rhombohedral AsCs4I (R-3m, rhombohedral), ordered P2/m structure with 50% unlike-atom pairs / r2SCAN / atomic volume 59.1 Å³ per atom